At the r²SCAN level, Ta3VRu2 (Cmmm) shows a reflectance (450 nm) of 57 %, a reflectance (550 nm) of 58 %, a reflectance (633 nm) of 62 % and a reflectance (650 nm) of 62 %.
At the r²SCAN level, Sc6PtAs2S3 (C2/m) shows a reflectance (450 nm) of 32 %, a reflectance (550 nm) of 32 %, a reflectance (633 nm) of 32 % and a reflectance (650 nm) of 33 %.
According to r²SCAN, Li2Ta3N5 (C2/m) has a reflectance (450 nm) of 24 %, a reflectance (550 nm) of 29 %, a reflectance (633 nm) of 38 % and a reflectance (650 nm) of 38 %.
At the r²SCAN level, PdBe12 (I4/mmm) shows a reflectance (450 nm) of 49 %, a reflectance (550 nm) of 42 %, a reflectance (633 nm) of 49 % and a reflectance (650 nm) of 49 %.
According to r²SCAN, Pt5InSn (P4/mmm) has a reflectance (450 nm) of 64 %, a reflectance (550 nm) of 63 %, a reflectance (633 nm) of 60 % and a reflectance (650 nm) of 60 %.
At the r²SCAN level, Pd2AlSn (P4/mmm) shows a reflectance (450 nm) of 56 %, a reflectance (550 nm) of 66 %, a reflectance (633 nm) of 68 % and a reflectance (650 nm) of 68 %.
At the r²SCAN level, Ca3Pd7Ga2 (R-3m) shows a reflectance (450 nm) of 54 %, a reflectance (550 nm) of 60 %, a reflectance (633 nm) of 61 % and a reflectance (650 nm) of 62 %.
At the r²SCAN level, YZr2Rh3 (P4/mmm) shows a reflectance (450 nm) of 37 %, a reflectance (550 nm) of 44 %, a reflectance (633 nm) of 48 % and a reflectance (650 nm) of 49 %.